Calculated properties

crystal; case; functional; ²⁷Al CQ [MHz]; ∫(ρ↑ − ρ↓) dV over the atom's Voronoi cell [electrons]
aluminum nitride (AlN); Ir(Al) defect, charge 0, spin 1, about C3v symmetry, nucleus: Al with 4 N at 1.89 to 1.90 Å, 5.4 Å from the atom with the most spin, mean of 3 alike; PBEsol on HSE06 geometries; 1.78; 0.001
corundum (aluminum oxide); (Hf(Al)–Mg(Al)) defect complex, charge -1, spin 1/2, about C3 symmetry, nucleus: Al with 6 O at 1.85 to 1.98 Å, 5.07 Å from the atom with the most spin, mean of 3 alike; r²SCAN on HSE06 geometries; 2.30; 0.001